With HSE06, we obtain for MgTa2O6 in C2/m a mean distance from the Ta site to its 5 nearest neighbours of 1.957 Å.